With rev-vdW-DF2, we obtain for Sb2Ga2STe4Se (Cm, No. 8) (remark: doubtful: the cell and its end members may not have kept one structure) an alloy formation enthalpy from the Cm parent compounds Sb2Ga2SSe5 and Sb2Ga2STe5 of 6.215 meV/atom.